First-principles data

Cs$_3$Nb$_2$BiO$_9$ (space group P$\bar{3}$m1) by PBEsol (remark: without LO-TO splitting) → highest zone-center phonon 714 cm⁻¹
MgZn$_2$Cd$_4$O$_7$ (space group Imm2) by r2SCAN → hole mass (harmonic mean over directions) 0.413 m_e, highest zone-centre vibration of the computed cell 560.3 cm⁻¹, energy of mixing from MgZn6O7 and MgCd6O7 in the Imm2 structure 9.626 meV/atom